{"compound": "Cu8 Ni1 S18 Zn9", "space_group": "P31m", "method": "r2SCAN", "ΔEf [eV per atom]": -0.60}
{"compound": "Na1 Pd2 Sb1", "space_group": "Fm-3m", "method": "PBEsol", "ΔEf [eV per atom]": -0.36}
{"compound": "Pd1 Sn1 Th1", "space_group": "P-62m", "method": "r2SCAN", "ΔEf [eV per atom]": -0.72}
{"compound": "H2 Li2 Na1 P1", "space_group": "Pmc2_1", "method": "r2SCAN", "ΔEf [eV per atom]": -0.45}
{"compound": "F1 Mo1 O4 Rb3", "space_group": "R3m", "method": "r2SCAN", "ΔEf [eV per atom]": -2.40}
{"compound": "Ag1 Na1 Se1", "space_group": "P4/nmm", "method": "HSE06", "ΔEf [eV per atom]": -0.73}
{"compound": "As2 Cd2 Cs1", "space_group": "I4/mmm", "method": "r2SCAN", "ΔEf [eV per atom]": -0.37}
{"compound": "Na2 Pd1 Se1 Te1", "space_group": "Cmc2_1", "method": "r2SCAN", "ΔEf [eV per atom]": -0.87}
{"compound": "Er1 O6 Sc3", "space_group": "P-1", "system": "NSP calculation", "method": "r2SCAN", "ΔEf [eV per atom]": -3.88}
{"compound": "P2 Si3", "space_group": "Imma", "method": "r2SCAN", "ΔEf [eV per atom]": -0.10}
{"compound": "SrSeBr", "space_group": "P21/c", "method": "r2SCAN", "ΔEf [eV per atom]": -1.99}
{"compound": "Cd1 K2 Sb2 Sr1", "space_group": "Pmc2_1", "method": "r2SCAN+rVV10", "ΔEf [eV per atom]": -0.78}
{"compound": "Ba2 K1", "space_group": "P6_3/mmc", "method": "r2SCAN", "ΔEf [eV per atom]": 0.19}
{"compound": "HfTiBN", "space_group": "Cmcm", "method": "r2SCAN", "ΔEf [eV per atom]": -1.44}
{"compound": "Li2 O7 Si3", "space_group": "Cmc2_1", "method": "r2SCAN+rVV10", "ΔEf [eV per atom]": -2.89}
{"compound": "B1 In3 O3", "space_group": "P6_3/m", "method": "r2SCAN", "ΔEf [eV per atom]": -1.49}
{"compound": "Ta3TeSe5", "space_group": "P3m1", "method": "r2SCAN+rVV10", "ΔEf [eV per atom]": -0.81}
{"compound": "Ca1 Cu2 Ge2 Na1", "space_group": "P-3m1", "method": "r2SCAN", "ΔEf [eV per atom]": -0.21}
{"compound": "pyrite-type RhSe2", "method": "r2SCAN", "ΔEf [eV per atom]": -0.46}
{"compound": "Cs1 Nb1 O3", "space_group": "P2_1/c", "method": "r2SCAN", "ΔEf [eV per atom]": -2.73}
{"compound": "B2 Cs1 Nb1 O6", "space_group": "Pmn2_1", "method": "r2SCAN", "ΔEf [eV per atom]": -2.71}
{"compound": "Cs2AgCl4", "space_group": "I4/mmm", "method": "r2SCAN+rVV10", "ΔEf [eV per atom]": -1.66}
{"compound": "Ag1 Cs2 Rb1 Te2", "space_group": "Cmcm", "method": "r2SCAN", "ΔEf [eV per atom]": -0.96}
{"compound": "In2TeSe2", "space_group": "Cc", "method": "PBEsol", "ΔEf [eV per atom]": -0.40}